Within r2SCAN meta-GGA, hexagonal Ti4GeAsN2 (P-6m2) is found to have an average volume per atom of 12.8 Å³ per atom.